Calculated properties

triclinic C16H14N4O5 (P-1)
functional: r²SCAN+rVV10
2p orbital population per N atom (occupied states): 3.4
occupied N 2p band centre relative to the VBM: -5.04 eV

trigonal InO6TaZr (P-31c)
functional: DFT-r2SCAN
5s orbital population per In atom (occupied states): 0.5
occupied In 5s band centre relative to the VBM: -5.02 eV
5p orbital population per In atom (occupied states): 0.7
occupied In 5p band centre relative to the VBM: -3.48 eV
4d orbital population per Zr atom (occupied states): 1.7
occupied Zr 4d band centre relative to the VBM: -3.00 eV

orthorhombic KBi(C2O4)2·5H2O (Fdd2)
functional: r²SCAN+rVV10
3p orbital population per K atom (occupied states): 6.0
occupied K 3p band centre relative to the VBM: -11.20 eV
6s orbital population per Bi atom (occupied states): 1.9
occupied Bi 6s band centre relative to the VBM: -8.07 eV
6p orbital population per Bi atom (occupied states): 1.2
occupied Bi 6p band centre relative to the VBM: -5.37 eV

monoclinic Cl6K3Na2Rb (C2/m)
functional: r²SCAN+rVV10
4p orbital population per Rb atom (occupied states): 6.0
occupied Rb 4p band centre relative to the VBM: -8.02 eV
3p orbital population per K atom (occupied states): 6.0
occupied K 3p band centre relative to the VBM: -10.94 eV
3p orbital population per Cl atom (occupied states): 5.8
occupied Cl 3p band centre relative to the VBM: -0.53 eV

trigonal F6GaInSr (P312)
functional: DFT-r2SCAN
4p orbital population per Ga atom (occupied states): 0.6
occupied Ga 4p band centre relative to the VBM: -5.05 eV
2p orbital population per F atom (occupied states): 5.6
occupied F 2p band centre relative to the VBM: -3.71 eV

monoclinic O6SbVY (Cc)
functional: r²SCAN+U
5p orbital population per Sb atom (occupied states): 1.0
occupied Sb 5p band centre relative to the VBM: -5.69 eV
2p orbital population per O atom (occupied states): 5.0
occupied O 2p band centre relative to the VBM: -3.45 eV

triclinic As2C4F16N2S6 (P-1)
functional: r²SCAN+rVV10
2p orbital population per N atom (occupied states): 3.2
occupied N 2p band centre relative to the VBM: -4.54 eV
3p orbital population per S atom (occupied states): 3.4
occupied S 3p band centre relative to the VBM: -4.26 eV
2p orbital population per F atom (occupied states): 5.4
occupied F 2p band centre relative to the VBM: -4.82 eV

tetragonal Ge5La8Si (I-4)
functional: DFT-r2SCAN
5d orbital population per La atom (occupied states): 2.0
lanthanum 5d band centre (filled states only, Fermi level at zero): -1.87 eV
4f orbital population per La atom (occupied states): 0.1
lanthanum 4f band centre (filled states only, Fermi level at zero): -1.14 eV
4s orbital population per Ge atom (occupied states): 1.4
germanium 4s band centre (filled states only, Fermi level at zero): -7.63 eV

triclinic C32H24Cl2Cu2N4O6 (P-1)
functional: r²SCAN+rVV10
2p orbital population per C atom (occupied states): 2.7
occupied C 2p band centre relative to the VBM: -5.22 eV
2p orbital population per O atom (occupied states): 4.8
occupied O 2p band centre relative to the VBM: -3.96 eV
3p orbital population per Cl atom (occupied states): 5.7
occupied Cl 3p band centre relative to the VBM: -1.29 eV

tetragonal Al4InNi5 (P4/mmm)
functional: DFT-r2SCAN
3p orbital population per Al atom (occupied states): 2.4
aluminum 3p band centre (filled states only, Fermi level at zero): -4.52 eV

trigonal BiGeO6Sb (P312)
functional: DFT-r2SCAN
2p orbital population per O atom (occupied states): 5.0
occupied O 2p band centre relative to the VBM: -3.18 eV

monoclinic Ca2CrNbO6 (P21/c)
functional: r²SCAN+U
3d orbital population per Cr atom (occupied states): 4.1
occupied Cr 3d band centre relative to the VBM: -2.29 eV
4d orbital population per Nb atom (occupied states): 2.6
occupied Nb 4d band centre relative to the VBM: -4.64 eV
2p orbital population per O atom (occupied states): 5.1
occupied O 2p band centre relative to the VBM: -3.13 eV